DFT results

1. tetragonal Hf₂FeRh in P4/mmm, no. 123: r2SCAN ΔHf -0.56 eV/atom
2. trigonal Ca₂H₃Br in P3̄m1, no. 164: SOGGA ΔHf -1.01 eV/atom